First-principles data

* Mn31ReN32 (space group Pm-3m), (101) surface: r2SCAN surface energy per unit area 1.57 J m⁻²
* (100) K3BiTe3 surface (space group P213): r2SCAN+rVV10 surface energy per unit area 0.28 J m⁻²
* (010) OsSiTe surface (space group Pmn21): r2SCAN+rVV10 surface energy per unit area 1.18 J m⁻²
* (111) FeIrSn surface (space group F-43m): r2SCAN surface energy per unit area 1.38 J m⁻²
* (311) Cu2O3 surface (space group Fdd2): r2SCAN+U+rVV10 (remark: may be polar) surface energy per unit area 1.12 J m⁻²
* (0001) ScTaRe3Al surface (space group P63mc): r2SCAN surface energy per unit area 2.44 J m⁻²
* ZrPb2 (space group P6222), (20-21) surface: r2SCAN surface energy per unit area 0.86 J m⁻²
* (001) Sc3C2 surface (space group Fddd): r2SCAN surface energy per unit area 1.49 J m⁻²
* FeReO5 (space group C2/c), (100) surface: r2SCAN+U+rVV10 surface energy per unit area 0.23 J m⁻²
* (001) T-YTaO4 surface: r2SCAN surface energy per unit area 1.04 J m⁻²
* (010) Ti2GeO6 surface (space group P-1): r2SCAN surface energy per unit area 0.81 J m⁻²
* (111) Li4Ag11Al surface (space group I4/mmm): r2SCAN surface energy per unit area 0.84 J m⁻²
* K2Br (space group P63/mmc), (10-12) surface: r2SCAN surface energy per unit area 0.16 J m⁻²
* (112) MgAl2O4 surface (space group I41/amd): r2SCAN surface energy per unit area 1.85 J m⁻²; vs observed: MgAl2O4 (spinel, Fd-3m): mean surface energy = 1.8 J/m² (surface enthalpy, derived indirectly, oxide melt solution calorimetry)
* (110) Ta2Co2GaSb surface (space group I-42d), spin-unpolarized: r2SCAN+rVV10 surface energy per unit area 2.73 J m⁻²
* BeAl2SnN4 (space group Pmc21), (011) surface: r2SCAN (remark: may be polar) surface energy per unit area 2.28 J m⁻²
* Ta7Ni18Pd3 (space group Pmmn), (001) surface, no spin: r2SCAN surface energy per unit area 2.08 J m⁻²
* (112) Sc4Ru2ZnGa surface (space group P4/mmm): r2SCAN surface energy per unit area 1.56 J m⁻²
* (101) MnRhGe surface (space group Ima2): r2SCAN surface energy per unit area 1.45 J m⁻²
* BaSn2Bi (space group P4/mmm), (211) surface: r2SCAN+rVV10 surface energy per unit area 0.44 J m⁻²
* (001) LiSr2CuGa2Te2O12 surface (space group P-1): r2SCAN+U surface energy per unit area 0.63 J m⁻²
* (101) Sr2MgHgP2F2 surface (space group P-4m2): r2SCAN+rVV10 surface energy per unit area 0.89 J m⁻²
* (11-23) Al4Mo2O9 surface (space group P-3c1): r2SCAN surface energy per unit area 1.97 J m⁻²
* (102) LaAsTe surface (space group Pnma): r2SCAN+rVV10 surface energy per unit area 0.87 J m⁻²
* Na12Nb4O15(O2) (space group P1), (1-11) facet: r2SCAN surface energy per unit area 0.43 J m⁻²
* (001) Zr2Zn3 surface (space group I4/mmm): r2SCAN surface energy per unit area 1.30 J m⁻²
* CuGeO3 (space group C2/m), (201) surface: r2SCAN+U+rVV10 surface energy per unit area 0.29 J m⁻²
* V6ReFe (space group I4/mmm), (101) surface: r2SCAN surface energy per unit area 2.99 J m⁻²
* (105) CoPt2Al2 surface (space group I4/mmm), spin-unpolarized: PBEsol surface energy per unit area 1.87 J m⁻²
* (111) Nb3Co2NiSi3 surface (space group Pnma): r2SCAN surface energy per unit area 2.75 J m⁻²
* (112) CaTa2O4 surface (space group Cmcm): r2SCAN (remark: perhaps lowered by a distortion) surface energy per unit area 0.74 J m⁻²
* (001) AcVO4 surface (space group I41/a): r2SCAN surface energy per unit area 0.71 J m⁻²